According to r2SCAN with spin-orbit coupling, NiK₂Cl₆ [Fm3̄m, No. 225] has a Δ_SO (r2SCAN+SOC) of 0.070 eV, a r²SCAN spin-splitting energy ΔE at the VBM of 0.000 meV, a Rashba parameter at the VBM (r2SCAN) of 0.00 eV Å, a CBM spin splitting (r2SCAN) of 0.000 meV and a r2SCAN Rashba coefficient α_R at the CBM of 0.00 eV Å.